Calculated properties

r2SCAN+U+rVV10 run on Cl₈Fe₂FrNa in C2/m, No. 12 finished: V_zz at the Fr nucleus = 17.5 ×10²¹ V/m², η of the EFG at Fr = 0.92, V_zz at the Na nucleus = -0.30 ×10²¹ V/m², η of the EFG at Na = 0.28, magnitude of e²qQ/h at the Na site = 0.757 MHz, highest-frequency Na NQR line = 0.383 MHz
r2SCAN+rVV10 run on C₁₄H₁₀ClN₃Pd in C2/c, No. 15 finished: V_zz at the Cl nucleus = 13.4 ×10²¹ V/m², η of the EFG at Cl = 0.06, magnitude of e²qQ/h at the Cl site = 26.5 MHz, highest-frequency Cl NQR line = 13.3 MHz
r2SCAN run on CGe₆Zr₁₀ in P3̄1m, No. 162 finished: V_zz at the Ge nucleus = 8.67 ×10²¹ V/m², η of the EFG at Ge = 0.70, magnitude of e²qQ/h at the Ge site = 41.1 MHz, highest-frequency Ge NQR line = 6.57 MHz, V_zz at the C nucleus = -0.29 ×10²¹ V/m², η of the EFG at C = 0.00
r2SCAN+rVV10 run on Na3Y3PuSe8 in R-3m finished: V_zz at the Na nucleus = -0.088 ×10²¹ V/m², η of the EFG at Na = 0.23, magnitude of e²qQ/h at the Na site = 0.222 MHz, highest-frequency Na NQR line = 0.112 MHz, V_zz at the Y nucleus = 1.16 ×10²¹ V/m², η of the EFG at Y = 0.52